Simulation summary

## monoclinic hafnium dioxide (P2_1/c), complex formed by substitutional S on the O site and substitutional C on the O site, charge +1, spin 1/2, on the O site with 3 Hf at a mean 2.08 Å and the O site with 3 Hf at a mean 2.08 Å, about C1 symmetry, nucleus: Hf with 6 O at 2.04 to 2.29 Å and 1 S at 2.62 Å, 3.44 Å from the atom with the most spin
PBEsol on HSE06 geometries results
remark: the isotropic part lacks core polarization
isotropic ¹⁷⁷Hf hyperfine coupling a: 40.0 MHz
axial ¹⁷⁷Hf hyperfine coupling b (A∥ = a + 2b): 5.10 MHz